Q: What does DFT-r2SCAN give for Ag$_{5}$Ba in P6/mmm?
A: The barium 5d density of states at the Fermi energy per eV per barium atom is 1.22 and the silver 4d density of states at the Fermi energy per eV per silver atom is 0.067.

Task: estimate the DFT-r2SCAN result for Al$_{7}$Ir$_{4}$Ca$_{3}$ in C2/m.
Answer: calcium 3d density of states at the Fermi energy per eV per calcium atom 0.28, iridium 5d density of states at the Fermi energy per eV per iridium atom 0.40 and aluminum 3p density of states at the Fermi energy per eV per aluminum atom 0.35

Task: estimate the DFT-r2SCAN result for Pt$_{3}$RhSb$_{4}$ in P2/m.
Answer: rhodium 4d density of states at the Fermi energy per eV per rhodium atom 0.50, platinum 5d density of states at the Fermi energy per eV per platinum atom 0.28, antimony 5s density of states at the Fermi energy per eV per antimony atom 0.084 and antimony 5p density of states at the Fermi energy per eV per antimony atom 0.35

Task: estimate the r²SCAN+rVV10 result for RuSrGe in P4/nmm.
Answer: strontium 4d density of states at the Fermi energy per eV per strontium atom 0.13, ruthenium 4d density of states at the Fermi energy per eV per ruthenium atom 0.29, germanium 4s density of states at the Fermi energy per eV per germanium atom 0.012 and germanium 4p density of states at the Fermi energy per eV per germanium atom 0.21

Q: What does DFT-r2SCAN give for TiV2Mo2 in Cmcm?
A: The titanium 3d density of states at the Fermi energy per eV per titanium atom is 0.83, the vanadium 3d density of states at the Fermi energy per eV per vanadium atom is 1.07 and the molybdenum 4d density of states at the Fermi energy per eV per molybdenum atom is 0.62.

Task: estimate the DFT-r2SCAN result for La2AuSn3 in Fmmm.
Answer: lanthanum 5d density of states at the Fermi energy per eV per lanthanum atom 0.67, lanthanum 4f density of states at the Fermi energy per eV per lanthanum atom 0.075, gold 5d density of states at the Fermi energy per eV per gold atom 0.072, tin 5s density of states at the Fermi energy per eV per tin atom 0.049 and tin 5p density of states at the Fermi energy per eV per tin atom 0.15

Task: estimate the DFT-r2SCAN result for GaIn$_{5}$Rh$_{6}$ in Cmmm.
Answer: rhodium 4d density of states at the Fermi energy per eV per rhodium atom 0.79, indium 5s density of states at the Fermi energy per eV per indium atom 0.019, indium 5p density of states at the Fermi energy per eV per indium atom 0.25, gallium 4s density of states at the Fermi energy per eV per gallium atom 0.017 and gallium 4p density of states at the Fermi energy per eV per gallium atom 0.24

Q: What does DFT-r2SCAN give for Nb5Ir4Pt in P4/mmm?
A: The niobium 4d density of states at the Fermi energy per eV per niobium atom is 0.93, the iridium 5d density of states at the Fermi energy per eV per iridium atom is 0.39 and the platinum 5d density of states at the Fermi energy per eV per platinum atom is 0.22.

Q: What does DFT-r2SCAN give for Ag$_{2}$RuMg$_{8}$ in Immm?
A: The ruthenium 4d density of states at the Fermi energy per eV per ruthenium atom is 0.88 and the silver 4d density of states at the Fermi energy per eV per silver atom is 0.022.

Q: What does DFT-r2SCAN give for MoW$_{3}$ in P2/m?
A: The tungsten 5d density of states at the Fermi energy per eV per tungsten atom is 0.34 and the molybdenum 4d density of states at the Fermi energy per eV per molybdenum atom is 0.41.

Q: What does DFT-r2SCAN give for Sc$_{8}$As$_{3}$PSe$_{4}$ in R$\bar{3}$m?
A: The scandium 3d density of states at the Fermi energy per eV per scandium atom is 0.73, the arsenic 4s density of states at the Fermi energy per eV per arsenic atom is 0.003, the arsenic 4p density of states at the Fermi energy per eV per arsenic atom is 0.063, the phosphorus 3p density of states at the Fermi energy per eV per phosphorus atom is 0.048 and the selenium 4p density of states at the Fermi energy per eV per selenium atom is 0.071.

Q: What does DFT-r2SCAN give for Eu2PtSi3 in P6/mmm?
A: The europium 5d density of states at the Fermi energy per eV per europium atom is 0.28, the europium 4f density of states at the Fermi energy per eV per europium atom is 1.62, the platinum 5d density of states at the Fermi energy per eV per platinum atom is 0.22 and the silicon 3p density of states at the Fermi energy per eV per silicon atom is 0.22.

Q: What does DFT-r2SCAN give for Pt$_{2}$PdLa in P4/mmm?
A: The lanthanum 5d density of states at the Fermi energy per eV per lanthanum atom is 0.26, the lanthanum 4f density of states at the Fermi energy per eV per lanthanum atom is 0.022, the palladium 4d density of states at the Fermi energy per eV per palladium atom is 0.090 and the platinum 5d density of states at the Fermi energy per eV per platinum atom is 0.24.

Q: What does DFT-r2SCAN give for Hg$_{3}$NaRb$_{4}$F$_{12}$ in Im$\bar{3}$m?
A: The mercury 5d density of states at the Fermi energy per eV per mercury atom is 0.61 and the fluorine 2p density of states at the Fermi energy per eV per fluorine atom is 0.28.

Q: What does DFT-r2SCAN give for Ni$_{9}$HfSc$_{2}$ in P6$_{3}$/mmc?
A: The scandium 3d density of states at the Fermi energy per eV per scandium atom is 0.39, the hafnium 5d density of states at the Fermi energy per eV per hafnium atom is 0.70 and the nickel 3d density of states at the Fermi energy per eV per nickel atom is 0.78.

Q: What does DFT-r2SCAN give for Ru$_{4}$Ce$_{3}$Ge$_{13}$ in P4$_{2}$mc?
A: The cerium 5d density of states at the Fermi energy per eV per cerium atom is 0.22, the cerium 4f density of states at the Fermi energy per eV per cerium atom is 1.17, the ruthenium 4d density of states at the Fermi energy per eV per ruthenium atom is 0.37, the germanium 4s density of states at the Fermi energy per eV per germanium atom is 0.031 and the germanium 4p density of states at the Fermi energy per eV per germanium atom is 0.26.

Task: estimate the r²SCAN+rVV10 result for RhNiBa$_{2}$Si$_{2}$ in P$\bar{4}$m2.
Answer: barium 5d density of states at the Fermi energy per eV per barium atom 0.49, nickel 3d density of states at the Fermi energy per eV per nickel atom 0.48, rhodium 4d density of states at the Fermi energy per eV per rhodium atom 0.44 and silicon 3p density of states at the Fermi energy per eV per silicon atom 0.30

Task: estimate the DFT-r2SCAN result for Cu$_{4}$Mg$_{2}$Sr in I4/mcm.
Answer: strontium 4d density of states at the Fermi energy per eV per strontium atom 0.76 and copper 3d density of states at the Fermi energy per eV per copper atom 0.077

Task: estimate the DFT-r2SCAN result for Ca2AgGe in P4/mmm.
Answer: calcium 3d density of states at the Fermi energy per eV per calcium atom 0.28, silver 4d density of states at the Fermi energy per eV per silver atom 0.018, germanium 4s density of states at the Fermi energy per eV per germanium atom 0.031 and germanium 4p density of states at the Fermi energy per eV per germanium atom 0.39

Q: What does DFT-r2SCAN give for Ni$_{5}$Pr in P6/mmm?
A: The praseodymium 5d density of states at the Fermi energy per eV per praseodymium atom is 0.28 and the nickel 3d density of states at the Fermi energy per eV per nickel atom is 0.69.

Q: What does DFT-r2SCAN give for SrCuZn in C2/m?
A: The strontium 4d density of states at the Fermi energy per eV per strontium atom is 0.80, the copper 3d density of states at the Fermi energy per eV per copper atom is 0.087 and the zinc 3d density of states at the Fermi energy per eV per zinc atom is 0.006.

Task: estimate the DFT-r2SCAN result for ZnAuNb in I4mm.
Answer: niobium 4d density of states at the Fermi energy per eV per niobium atom 0.61, gold 5d density of states at the Fermi energy per eV per gold atom 0.088 and zinc 3d density of states at the Fermi energy per eV per zinc atom 0.012

Task: estimate the DFT-r2SCAN result for Hf2Ga2Al in Fdd2.
Answer: hafnium 5d density of states at the Fermi energy per eV per hafnium atom 0.85, gallium 4s density of states at the Fermi energy per eV per gallium atom 0.016, gallium 4p density of states at the Fermi energy per eV per gallium atom 0.21 and aluminum 3p density of states at the Fermi energy per eV per aluminum atom 0.13

Task: estimate the DFT-r2SCAN result for CeMo2Si2C in P4/mmm.
Answer: cerium 5d density of states at the Fermi energy per eV per cerium atom 0.26, cerium 4f density of states at the Fermi energy per eV per cerium atom 1.01, molybdenum 4d density of states at the Fermi energy per eV per molybdenum atom 0.57, silicon 3p density of states at the Fermi energy per eV per silicon atom 0.12 and carbon 2p density of states at the Fermi energy per eV per carbon atom 0.11